DFT results

RPBE run on regular network Al-O bond near the interface of a-InGa3Zn2O8 with an a-Al2O3 overlayer, 1.9 Å into the amorphous Al2O3 from interface 1, total charge 0, reaction: Al-O + H2 → Al-H + H-O (remark: one path at one site in one model; the bonds that change differ from those named; the end is hardly a minimum; not checked against measurements) finished: relative energy of the final state (zero: separated neutral site and H2 gas molecule) = 2.97 eV
LAK on r2SCAN geometries run on a-InGaZnO4 at a low density of 5.53 g/cm³, In atom (bonded to 5 O; 3.79 Å from the defect) at an O vacancy holding two H (charge 0; as two H on metals; the missing O was bonded to 1 Ga and 2 Zn; nearest metals Zn at 1.7 Å, Ga at 2.2 Å, Zn at 2.6 Å, Zn at 3.3 Å and Ga at 3.7 Å) (remark: such values missed their lab check, which had only other elements; a learned potential made the glass; includes a lasting rearrangement of the glass) finished: ¹¹⁵In C_Q = -183 MHz
ωB97M-V//r2SCAN+rVV10 run on amorphous SiO2 with a methylated surface, used as a model of SiOCH, having 2.8 Si-CH3 and 1.4 OH per square nanometer, reaction O-H* + RuCpEt(CO)2 → O-Ru(C5H5)(CO)2* + C2H6 (RuCpEt(CO)2 = dicarbonyl(cyclopentadienyl)(ethyl)ruthenium) at a full inhibitor layer of bis(dimethylamino)dimethylsilane (bound by SiMe2(NMe2)2 + H* → SiC4H12N* + C2H7N; 0.7 per nm²), 1.45 nm² cell (remark: not checked against measurements; one patch of a glass that a learned potential made; the slab may have a lower form) finished: reaction energy with the products still adsorbed, referenced to the separated reactants = -0.38 eV
r2SCAN ΔSCF on r2SCAN+rVV10 geometries run on bare Ru(0001) surface, C atom (in CH3Al; bonded to 3 H and Al) of reacted AlHMe2 (split into CH4Al (on Ru) and CH3 (on Ru)), coverage 0.99 per nm² (remark: not checked against measurements; other products may be lower) finished: core-level C 1s binding-energy shift (relative to C bonded to 3 H and Al in gaseous AlHMe2, after adding the adsorbate-free surface's work function) = -1.27 eV, initial-state part of the C 1s shift (relative to C bonded to 3 H and Al in gaseous AlHMe2, after adding the adsorbate-free surface's work function) = 0.74 eV, final-state (screening) part of the C 1s shift (relative to C bonded to 3 H and Al in gaseous AlHMe2, after adding the adsorbate-free surface's work function) = -2.01 eV
optB88-vdW//rev-vdW-DF2 run on the reaction MoHOF3* + H* → MoOF3* + H2* on Mo(110) (remark: this method puts whole depositions too far uphill) finished: ΔE_rxn (species adsorbed separately) = 0.32 eV
HSE06 + one-dimensional multiphonon theory run on alpha-Al2O3, point defect Cd_Al, net spin 1 μB at charge 0 and 0 μB at charge -1 (remark: the carrier changes its orbital on the way; from an extrapolated curve; other routes probably dominate; depends on where the coupling is taken; such values missed their lab check badly, and real capture can be far faster) finished: direct NMP hole capture cross section, 300 K, charge state -1 = 7.9e-15 cm², direct NMP hole capture cross section, 150 K, charge state -1 = 1.3e-14 cm², direct NMP hole capture cross section, 450 K, charge state -1 = 6.4e-15 cm², hole trapping coefficient at 300 K via direct multiphonon emission, trap charge state -1 prior to capture = 6.3e-08 cm³/s, thermal activation energy of σp near 300 K, hole capture by the defect in charge state -1 = -0.02 eV
DD-PBE0 on HSE06 geometries run on Si, point defect Hf_i, charge +2, spin 1, about C3v symmetry, nucleus: Si with 4 Si at 2.33 to 2.52 Å and 1 Hf at 2.52 Å, 2.52 Å from the atom with the most spin, mean of 3 alike (remark: the ground state is unsure; the isotropic part lacks core polarization) finished: Fermi-contact hyperfine coupling a for silicon-29 = -14.9 MHz, A_dip(²⁹Si) (A∥ = A_iso + 2A_dip) = -0.95 MHz
PBEsol run on Ti at the Σ3 (112)[1-10] symmetric tilt grain boundary in fcc Cu, one solute atom per 0.63 nm² (remark: the same calculation in r2SCAN missed its lab check) finished: minimum segregation energy over all sites, relative to a substitutional site in bulk Cu (negative if bound) = -0.18 eV
r2SCAN with HSE06 band edges run on HfO2 [#137], point defect H_O (remark: the carriers may be the host's own; the host's gap may be too narrow; the carriers probably lie mostly on the host's atoms; this method missed its lab check) finished: transition level ε(3+/+) measured from the VBM = 3.23 eV, transition level ε(3+/+) measured down from the CBM = 3.14 eV
PW6B95-D3(BJ)//ωB97X-D3(BJ) run on the gas-phase protolysis SiH3N(CH3)2 + CH3OH → SiH2(N(CH3)2)(OCH3) + H2 finished: ΔH_rxn at 298 K = -103.0 kJ/mol
HSE06 (partly with r2SCAN force constants) + T-matrix and Boltzmann transport run on GaN, point defect W_Ga, charge +3, no free-carrier scattering, 1e20 defects/cm³, averaged over directions (remark: the same calculation in r2SCAN missed its lab check on dopants that give free carriers; from a small supercell, whose images affect the defect strongly) finished: LTC at 300 K with the defect modelled solely by its mass difference ΔM = 116 W m-1 K-1
r2SCAN run on Σ33 (441)[1-10] symmetric tilt grain boundary in fcc Rh (remark: a lower structure may exist; may depend on the cell's size) finished: min. Rh-Rh interatomic distance, d_min = 2.40 Å
r2SCAN+rVV10 run on amorphous Si3N4, reaction Si-N + H2S → Si-SH + H-N of one molecule with one Si-N bond, at one 1.81 Å bond picked as typical, with the attacked Si bonded to 4 N, and the leaving N to 3 Si at angles of 114° and 125° to the bond, before the molecule comes (remark: a learned potential made the glass) finished: partial charge of the attacked silicon from Bader analysis = 3.07 e, q_Bader(leaving N) = -2.30 e
HSE06 on r2SCAN geometries run on amorphous indium gallium zinc oxide with an atomic ratio of In:Ga:Zn = 2:1:2, In atom (bonded to 5 O at 2.10 to 2.32 Å), defect-free, quenched sample 1 (remark: such values missed their lab check, which had only other elements; a learned potential made the glass) finished: ¹¹⁵In C_Q = 203 MHz